* 3C-SiC [F-43m], interstitial Ta, charge +3: HSE06 (partly with r2SCAN force constants) + T-matrix (remark: not checked against measurements; the defect's scattering is probably a little low; a weak resonance can come from the cell's size; from a small supercell, whose images affect the defect strongly; rough, as a distortion around the defect is nearly unstable) frequency of resonant phonon scattering 2.9 THz